Formula, Symmetry, Case, Method, Result
Nd2Be2SiO7, P-42_1m, at a temperature of 600 K, r²SCAN, lattice thermal conductivity along the a axis within a single 100 nm grain 3.5 W m-1 K-1; κL along b in a single 100 nm grain 3.5 W m-1 K-1; phonon thermal conductivity in the c direction inside one 100 nm grain 2.6 W m-1 K-1
RbI3, Pnma, at a temperature of 300 K, r²SCAN+rVV10, frequency ω at which the normalized cumulative κL reaches 50% 19 cm^-1; frequency ω at which the normalized cumulative κL reaches 90% 52 cm^-1
Ca2AlF7, Pnma, conduction electrons, r²SCAN + spin-orbit coupling, max. power factor/τ (T = 300 K) 3.3 ×10¹⁰ W/(m K² s); max. power factor/τ (T = 600 K) 9.0 ×10¹⁰ W/(m K² s); max. power factor/τ (T = 900 K) 16 ×10¹⁰ W/(m K² s)
SrCo2(PO4)2, P-1, -, r²SCAN+U and HSE06, vibrational frequency with the highest IR intensity 1068 cm^-1; maximum IR mode intensity 1239 km/mol; total infrared intensity 8048 km/mol; max. polar LO freq. 1186 cm^-1